DFT results

Within optB86b-vdW on r2SCAN geometries, Os diffusion by exchange with a vacancy in platinum dialuminide [Fm-3m] (replacing aluminum, with an aluminum-site vacancy as its partner) (remark: the same calculation in r2SCAN missed its lab check) is found to have an activation energy of diffusion at a fixed vacancy concentration of 1.54 eV.

Rh diffusion by exchange with a vacancy in titanium aluminum nitride (Ti2AlN) [P63/mmc] (replacing aluminum, with an aluminum-site vacancy as its partner) was studied in optB86b-vdW on r2SCAN geometries (remark: the same calculation in r2SCAN missed its lab check), where its activation energy of diffusion at a fixed vacancy concentration equals 0.84 eV.

Pt diffusion by exchange with a vacancy in zirconium disilicide [Cmcm] (on Si's site, paired with a Si vacancy, axes c < a < b) was studied in DFT-r2SCAN (remark: this method missed its lab check), where its activation energy of diffusion at a fixed vacancy concentration equals 1.94 eV.

Ru migration by the vacancy mechanism in RhAl [Pm-3m] (on Rh's site, paired with a vacancy of Rh) was studied in DFT-r2SCAN (remark: this method missed its lab check), where its activation energy of diffusion at a fixed vacancy concentration equals 4.25 eV.

Na migration by the vacancy mechanism in Ru2Al3 [I4/mmm] (on Al's site, paired with a vacancy of Al) was studied in optB86b-vdW on r2SCAN geometries (remark: the same calculation in r2SCAN missed its lab check; an upper bound), where its activation energy of diffusion at a fixed vacancy concentration equals 0.92 eV.

Cd diffusion by exchange with a vacancy in Mo3Al intermetallic [Pm-3n] (replacing molybdenum, with a molybdenum-site vacancy as its partner) was studied in DFT-r2SCAN (remark: this method missed its lab check; an upper bound), where its activation energy of diffusion at a fixed vacancy concentration equals 2.43 eV.

Within optB86b-vdW on r2SCAN geometries, Ta diffusion by exchange with a vacancy in trinickel silicide [Pm-3m] (replacing nickel, with a nickel-site vacancy as its partner) (remark: the same calculation in r2SCAN missed its lab check; an upper bound) is found to have an activation energy of diffusion at a fixed vacancy concentration of 0.66 eV.

Zn diffusion by exchange with a vacancy in molybdenum monocarbide [P-6m2] (replacing carbon, with a carbon-site vacancy as its partner) was studied in optB86b-vdW on r2SCAN geometries (remark: the same calculation in r2SCAN missed its lab check), where its activation energy of diffusion at a fixed vacancy concentration equals 1.68 eV.

Within RPBE on r2SCAN geometries, Mn diffusion by exchange with a vacancy in ruthenium monosilicide [Pm-3m] (replacing ruthenium, with a ruthenium-site vacancy as its partner) (remark: the same calculation in r2SCAN missed its lab check; an upper bound; sensitive to the numerical settings) is found to have an activation energy of diffusion at a fixed vacancy concentration of 3.76 eV.

K diffusion by exchange with a vacancy in pentatitanium trisilicide [P63/mcm] (replacing titanium, with a titanium-site vacancy as its partner) was studied in RPBE on r2SCAN geometries (remark: the same calculation in r2SCAN missed its lab check), where its activation energy of diffusion at a fixed vacancy concentration equals 2.22 eV.

Within DFT-r2SCAN, Sn diffusion by exchange with a vacancy in tungsten monocarbide [P-6m2] (replacing carbon, with a carbon-site vacancy as its partner) (remark: this method missed its lab check; an upper bound) is found to have an activation energy of diffusion at a fixed vacancy concentration of 3.61 eV.

Within DFT-r2SCAN, Pd migration by the vacancy mechanism in RuTi [Pm-3m] (on Ti's site, paired with a vacancy of Ti) (remark: this method missed its lab check; may not be converged with the cell's size; an upper bound) is found to have an activation energy of diffusion at a fixed vacancy concentration of 2.83 eV.

Os diffusion by exchange with a vacancy in titanium(III) nitride [Fm-3m] (replacing nitrogen, with a nitrogen-site vacancy as its partner) was studied in DFT-r2SCAN (remark: this method missed its lab check), where its activation energy of diffusion at a fixed vacancy concentration equals 2.44 eV.

Within PBEsol on r2SCAN geometries, Zn diffusion by exchange with a vacancy in tantalum heminitride [P-31m] (replacing tantalum, with a tantalum-site vacancy as its partner) (remark: the same calculation in r2SCAN missed its lab check) is found to have an activation energy of diffusion at a fixed vacancy concentration of 3.42 eV.

La diffusion by exchange with a vacancy in molybdenum mononitride [Pnma] (on the Mo site, paired with a V_Mo, axes b < c < a) was studied in RPBE on r2SCAN geometries (remark: the same calculation in r2SCAN missed its lab check; the perfect host can distort, which makes this less sure; a structure wasn't relaxed in its final electronic state), where its activation energy of diffusion at a fixed vacancy concentration equals 1.81 eV.

Sc diffusion by exchange with a vacancy in nickel monosilicide [Pnma] (Ni-substitutional, in a pair with V_Ni, axes chosen so that c > a > b) was studied in RPBE on r2SCAN geometries (remark: the same calculation in r2SCAN missed its lab check; an upper bound), where its activation energy of diffusion at a fixed vacancy concentration equals 1.29 eV.

Be migration by the vacancy mechanism in TiAl3 [I4/mmm] (on Al's site, paired with a vacancy of Al) was studied in optB86b-vdW on r2SCAN geometries (remark: the same calculation in r2SCAN missed its lab check), where its activation energy of diffusion at a fixed vacancy concentration equals 0.97 eV.

Within DFT-r2SCAN, Ge diffusion by exchange with a vacancy in zirconium(III) nitride [Fm-3m] (replacing nitrogen, with a nitrogen-site vacancy as its partner) (remark: this method missed its lab check) is found to have an activation energy of diffusion at a fixed vacancy concentration of 3.25 eV.

Within optB86b-vdW on r2SCAN geometries, Ca diffusion by exchange with a vacancy in cobalt disilicide [Fm-3m] (replacing silicon, with a silicon-site vacancy as its partner) (remark: the same calculation in r2SCAN missed its lab check; an upper bound) is found to have an activation energy of diffusion at a fixed vacancy concentration of 0.31 eV.

Within RPBE on r2SCAN geometries, Re diffusion by exchange with a vacancy in moly disilicide [I4/mmm] (replacing molybdenum, with a molybdenum-site vacancy as its partner) (remark: the same calculation in r2SCAN missed its lab check; may not be converged with the cell's size; a structure wasn't relaxed in its final electronic state; an upper bound) is found to have an activation energy of diffusion at a fixed vacancy concentration of 5.84 eV.

Within DFT-r2SCAN, Fe diffusion by exchange with a vacancy in titanium aluminum nitride (TiAlN2) [I41/amd] (ordered compound, not a random alloy, X_N–V_N pair (X = migrating atom)) (remark: this method missed its lab check; a lower path may be missing) is found to have an activation energy of diffusion at a fixed vacancy concentration of 2.31 eV.

Within RPBE on r2SCAN geometries, Ti diffusion by exchange with a vacancy in nickel disilicide [Fm-3m] (replacing nickel, with a nickel-site vacancy as its partner) (remark: the same calculation in r2SCAN missed its lab check; an upper bound) is found to have an activation energy of diffusion at a fixed vacancy concentration of 1.15 eV.

Ta diffusion by exchange with a vacancy in vanadium(III) nitride [P-6m2] (occupying the V lattice site, associated with a missing V atom) was studied in DFT-r2SCAN (remark: this method missed its lab check), where its activation energy of diffusion at a fixed vacancy concentration equals 2.50 eV.

Within RPBE on r2SCAN geometries, Re diffusion by exchange with a vacancy in zirconium(IV) carbide [Fm-3m] (replacing zirconium, with a zirconium-site vacancy as its partner) (remark: the same calculation in r2SCAN missed its lab check; a lower path may be missing) is found to have an activation energy of diffusion at a fixed vacancy concentration of 3.68 eV.

Within DFT-r2SCAN, Y diffusion by exchange with a vacancy in titanium aluminum carbide (Ti2AlC) [P63/mmc] (replacing aluminum, with an aluminum-site vacancy as its partner) (remark: this method missed its lab check) is found to have an activation energy of diffusion at a fixed vacancy concentration of 0.81 eV.

Mo diffusion by exchange with a vacancy in tantalum aluminum carbide (Ta2AlC) [P63/mmc] (replacing aluminum, with an aluminum-site vacancy as its partner) was studied in optB86b-vdW on r2SCAN geometries (remark: the same calculation in r2SCAN missed its lab check), where its activation energy of diffusion at a fixed vacancy concentration equals 1.30 eV.

Within PBEsol on r2SCAN geometries, Cd migration by the vacancy mechanism in NbC [Fm-3m] (on C's site, paired with a vacancy of C) (remark: the same calculation in r2SCAN missed its lab check; the ideal crystal is unstable in this method) is found to have an activation energy of diffusion at a fixed vacancy concentration of 3.00 eV.

Within optB86b-vdW on r2SCAN geometries, Li diffusion by exchange with a vacancy in ditantalum carbide [P-3m1] (replacing tantalum, with a tantalum-site vacancy as its partner) (remark: the same calculation in r2SCAN missed its lab check) is found to have an activation energy of diffusion at a fixed vacancy concentration of 2.46 eV.

Mo diffusion by exchange with a vacancy in ruthenium monoaluminide [Pm-3m] (starting from Mo_Ru + V_Ru, lowest-energy pair with Mo moved to the Al site) was studied in RPBE on r2SCAN geometries (remark: the same calculation in r2SCAN missed its lab check; an upper bound), where its activation energy of diffusion at a fixed vacancy concentration equals 2.03 eV.

Be migration by the vacancy mechanism in TiC [Fm-3m] (on C's site, paired with a vacancy of C) was studied in RPBE on r2SCAN geometries (remark: the same calculation in r2SCAN missed its lab check), where its activation energy of diffusion at a fixed vacancy concentration equals 1.72 eV.

Zn diffusion by exchange with a vacancy in OsAl intermetallic [Pm-3m] (replacing aluminum, with an aluminum-site vacancy as its partner) was studied in optB86b-vdW on r2SCAN geometries (remark: the same calculation in r2SCAN missed its lab check; an upper bound), where its activation energy of diffusion at a fixed vacancy concentration equals 3.39 eV.

W diffusion by exchange with a vacancy in niobium trialuminide [I4/mmm] (starting from W_Al + V_Al, lowest-energy pair with W moved to the Nb site) was studied in RPBE on r2SCAN geometries (remark: the same calculation in r2SCAN missed its lab check; an upper bound), where its activation energy of diffusion at a fixed vacancy concentration equals 0.59 eV.